bare ruthenium(0001), reaction C4H10O3P* + H2 → BuPO3H2 + H* at a full inhibitor layer of butylphosphonic acid (bound by BuPO3H2 → PC4H10O3* + ½ H2; 5.7 per nm²), 1.57 nm² cell / optB88-vdW//r2SCAN+rVV10 (remark: r2SCAN+rVV10 missed its lab check on layers' densities and losses) / transition-state energy referenced to the reactants at infinite separation 0.83 eV / reaction energy from the separated reactants to the adsorbed products 0.62 eV / reaction energy from the separated reactants to the separated products, with the surface annealed 1.24 eV
(101)-oriented α-cristobalite SiO2 with single ≡Si–OH groups at a surface concentration of 4.9 nm⁻², reaction O-H* + Ru(EtCp)2 → O-Ru(EtCp)* + EtCpH (Ru(EtCp)2 = bis(ethylcyclopentadienyl)ruthenium) at a full inhibitor layer of (dimethylamino)trimethylsilane (bound by SiMe3(NMe2) + H* → SiC3H9* + C2H7N; 2.5 per nm²), less one molecule per cell,, 1.63 nm² cell / r2SCAN+rVV10 (remark: not checked against measurements; from a constrained structure, not a true saddle) / transition-state energy referenced to the reactants at infinite separation 1.58 eV / E_TS − E_IS, with the adsorbed state as initial state (IS) 2.43 eV
bare W(110), reaction MoO2Cl2 → MoO2Cl2* (between the inhibitors) at a full inhibitor layer of butylphosphonic acid (bound by BuPO3H2 → PC4H10O3* + ½ H2; 5.4 per nm²), less one molecule per cell,, 1.48 nm² cell / rev-vdW-DF2//r2SCAN+rVV10 (remark: not checked against measurements; the inhibitors move aside, over an unknown barrier; the reference layer relaxed to a lower form; the top may be a constrained point on the way into the layer) / transition-state energy referenced to the reactants at infinite separation -0.40 eV
vitreous Al2O3, reaction Al-O + H2O → Al-OH + H-O of one molecule with one Al-O bond, at one 1.83 Å bond picked for a low transition state and for a low product, with the attacked Al bonded to 5 O, and the leaving O to 3 Al at angles of 118° and 148° to the bond / r2SCAN+rVV10 (remark: barely checked against measurements; a learned potential made the glass; other bonds change too; probably about 0.2 eV too low, to judge by coupled cluster on molecules; the search is unsure in glasses with a metal; includes a lasting rearrangement of the glass) / E_TS (vs. free gas + empty glass) -0.94 eV
bare (100) face of TiN, reaction [C6H6N]* + Hf(NMe2)4 → NMe2* + [C6H6N]Hf(NMe2)3 (Hf(NMe2)4 = tetrakis(dimethylamido)hafnium) at a full inhibitor layer of aniline (bound by aniline → C6H6N* + ½ H2; 4.5 per nm²), 1.78 nm² cell / r2SCAN+rVV10 (remark: not checked against measurements; from a constrained structure, not a true saddle) / transition-state energy referenced to the reactants at infinite separation 3.37 eV
amorphous SiC:H dielectric whose H atomic fraction is 42% (represented by Si40C44H60), reaction Si-Si + HF → Si-F + H-Si of one molecule with one Si-Si bond, at one 2.21 Å bond picked as typical, with the attacked Si bonded to 1 H, 2 C and 1 Si, and the leaving Si to 3 C and 1 Si at angles of 88°, 100° and 115° to the bond / r2SCAN on r2SCAN+rVV10 geometries (remark: barely checked against measurements; the glass is a bond-switching model; other bonds change too; probably about 0.2 eV too low, to judge by coupled cluster on molecules; the attacked bond doesn't fully break) / E_TS (vs. free gas + empty glass) 1.72 eV / activation energy relative to the molecule's lowest-energy state next to the bond 2.00 eV
bare molybdenum(110), reaction Mo(cht)(CO)3 → Mo(cht)(CO)2* + CO* (Mo(cht)(CO)3 = tricarbonyl(cycloheptatriene)molybdenum) at a full inhibitor layer of acetylacetone (enol) (bound by Hacac → C5H7O2* + ½ H2; 3.3 per nm²), 1.54 nm² cell / r2SCAN+rVV10 (remark: not checked against measurements; from a constrained structure, not a true saddle) / transition-state energy referenced to the reactants at infinite separation 3.12 eV / E_TS − E_IS, with the adsorbed state as initial state (IS) 3.81 eV / change in transition-state energy due to the inhibitor (inhibited − uninhibited, most favorable site on each) 8.73 eV
Si44N62H26 model of a-SiN:H with 20% hydrogen content, reaction Si-H + NH3 → Si-NH2 + H2 of one molecule with one Si-H bond, at one 1.48 Å bond picked for a low transition state, with the attacked Si bonded to H at 1.48, N at 1.72, N at 1.73 and N at 1.75 Å, and the leaving H to 1 Si / r2SCAN on r2SCAN+rVV10 geometries (remark: barely checked against measurements; the glass is a bond-switching model; probably about 0.2 eV too low, to judge by coupled cluster on molecules; the highest of 2 saddles) / E_TS (vs. free gas + empty glass) 1.22 eV / activation energy relative to the molecule's lowest-energy state next to the bond 0.65 eV
amorphous HfO2 with 6.7 OH per 100 Å² of surface, reaction [C4H9S]* + HfCl4 → Cl* + [C4H9S]HfCl3 at a full inhibitor layer of butanethiol (bound by BuSH + OH* → C4H9S* + H2O; 3.3 per nm²), less one molecule per cell,, 1.19 nm² cell / r2SCAN+rVV10 (remark: not checked against measurements; from a constrained structure, not a true saddle; one patch of a glass that a learned potential made; the constraint may raise the top) / transition-state energy referenced to the reactants at infinite separation -1.04 eV / E_TS − E_IS, with the adsorbed state as initial state (IS) 0.67 eV
organosilicate glass (SiCOH) with CH3/Si = 2/3 (Si27C18O45H54 model), reaction Si-CH3 + NH3 → Si-NH2 + CH4 of one molecule with one Si-CH3 bond, at one 1.84 Å bond picked as typical, with the attacked Si bonded to 3 O and 1 C, and the leaving C to 3 H and 1 Si at angles of 109°, 110° and 113° to the bond / r2SCAN on r2SCAN+rVV10 geometries (remark: barely checked against measurements; the glass is a bond-switching model; probably about 0.2 eV too low, to judge by coupled cluster on molecules) / E_TS (vs. free gas + empty glass) 2.46 eV / activation energy relative to the molecule's lowest-energy state next to the bond 2.56 eV
vitreous Nb2O5, reaction Nb-O + H2O → Nb-OH + H-O of one molecule with one Nb-O bond, at one 1.91 Å bond picked as typical, with the attacked Nb bonded to 5 O, and the leaving O to 2 Nb at an angle of 151° to the bond / r2SCAN+rVV10 (remark: barely checked against measurements; a learned potential made the glass; other bonds change too; probably about 0.2 eV too low, to judge by coupled cluster on molecules; the search is unsure in glasses with a metal; the attacked bond doesn't fully break) / E_TS (vs. free gas + empty glass) 0.39 eV
bare copper(111), reaction HfCp(NMe2)3 → Hf(C5H5)(NMe2)2* + NMe2* (HfCp(NMe2)3 = (cyclopentadienyl)tris(dimethylamido)hafnium) at a full inhibitor layer of ethanethiol (bound by EtSH → C2H5S* + ½ H2; 6.1 per nm²), less one molecule per cell,, 1.48 nm² cell / rev-vdW-DF2//r2SCAN+rVV10 (remark: not checked against measurements; a surface atom is drawn up, over an unknown barrier; from a constrained structure, not a true saddle) / transition-state energy referenced to the reactants at infinite separation 2.08 eV / E_TS − E_IS, with the adsorbed state as initial state (IS) 2.66 eV / change in transition-state energy due to the inhibitor (inhibited − uninhibited, most favorable site on each) 2.27 eV
a-SiOCN containing 11 at.% H (Si40O40N18C10H14 cell), reaction Si-C + NH3 → Si-NH2 + H-C of one molecule with one Si-C bond, at one 1.89 Å bond picked for a low transition state, with the attacked Si bonded to 2 O, 1 N and 1 C, and the leaving C to 2 H and 2 Si at angles of 101°, 111° and 118° to the bond / r2SCAN on r2SCAN+rVV10 geometries (remark: barely checked against measurements; the glass is a bond-switching model; probably about 0.2 eV too low, to judge by coupled cluster on molecules) / E_TS (vs. free gas + empty glass) 1.34 eV / activation energy relative to the molecule's lowest-energy state next to the bond 1.27 eV
hydroxylated m-ZrO2(-111) with 4.5 bridging OH/nm², reaction O-[C6H11]* + Ru(EtCp)2 → O-Ru(EtCp)* + [C6H11]EtCp* (Ru(EtCp)2 = bis(ethylcyclopentadienyl)ruthenium) at a full inhibitor layer of 3-hexyne (bound by hexyne + H* → C6H11*; 3.0 per nm²), 1.33 nm² cell / r2SCAN+rVV10 (remark: not checked against measurements; from a constrained structure, not a true saddle) / transition-state energy referenced to the reactants at infinite separation 7.50 eV / E_TS − E_IS, with the adsorbed state as initial state (IS) 8.18 eV
a-Si3N4 with 4.3 NH2/nm² and 4.3 NH/nm², reaction N-H* + SiH(NMe2)3 → N-SiH(NMe2)2* + HNMe2 (SiH(NMe2)3 = tris(dimethylamino)silane), 1.16 nm² cell / HSE06-D3(BJ)//r2SCAN+rVV10 (remark: r2SCAN+rVV10 missed its lab check on barriers; its edge-sharing tetrahedra may be unusually reactive; one patch of a glass that a learned potential made; the slab has a lower form) / transition-state energy referenced to the reactants at infinite separation 0.40 eV